We ran GGA-PBE on La2YNbO7 in Ama2 and found that its mean Y–neighbor distance (4 nearest neighbors) is 2.298 Å.
We ran GGA-PBEsol on YGaAlN3 in Cm and found that its mean Y–neighbor distance (4 nearest neighbors) is 2.180 Å.